DFT results

With r²SCAN, we obtain for erbium rhodium boride (ErRh3B2) (P6/mmm) a reflectance (450 nm) of 47 %, a reflectance (550 nm) of 55 %, a reflectance (633 nm) of 58 % and a reflectance (650 nm) of 59 %.